Computed values

Calculations on N_i at the (101) twin boundary in MnP-type NiSi (lowest-energy interstitial site, one solute atom per 1.01 nm²) with r²SCAN (remark: not checked against measurements) yield a segregation energy relative to an interstitial site in bulk NiSi (negative = favourable) of -1.10 eV.